First-principles data

| Formula | Space group | System | Functional | Result |
|---|---|---|---|---|
| tetragonal Al3 Cu1 Pt1 Rh1 | P4mm, No. 99 | - | r²SCAN | DOS within ~0.2 eV of E<sub>F</sub> 0.338 states/eV per atom |
| ScGaAl2N4 | P4mm | -1% uniaxial strain along [001] | GGA-PBEsol | mean atomic volume 9.4 Å³/atom |